DFT results

| Formula | Space group | Functional | Result |
|---|---|---|---|
| La5Sb4S | Immm | r2SCAN+rVV10 | ε″ (interband, 3 eV) 9.9; ε″ (interband, 5 eV) 8.3 |
| GaIn3Zr5 | P63/mcm | r²SCAN | Zr–Ga nearest-neighbor distance 2.73 angstrom; nearest-neighbour spacing d(Zr–Zr) 2.96 angstrom; Zr–In nearest-neighbor distance 2.98 angstrom |